{"compound": "wurtzite AlN", "system": "Si(Al)-Si(Al) associate, charge state 0", "method": "r2SCAN", "remark": "such values missed their lab check", "initial-state N 1s core-level binding energy shift relative to the pristine crystal for an atom 1.4 Å from the defect center [eV]": -0.40, "initial-state N 1s core-level binding energy shift relative to the pristine crystal for an atom 2.0 Å from the defect center [eV]": 0.65, "mean initial-state N 1s binding energy shift of 2 atoms at 2.1 Å from the defect centre, relative to the pristine crystal [eV]": 0.18, "initial-state N 1s core-level binding energy shift relative to the pristine crystal for an atom 3.0 Å from the defect center [eV]": 0.55, "mean initial-state N 1s binding energy shift of 2 atoms at 3.2 Å from the defect centre, relative to the pristine crystal [eV]": 0.68, "initial-state N 1s core-level binding energy shift relative to the pristine crystal for an atom 4.3 Å from the defect center [eV]": -0.58}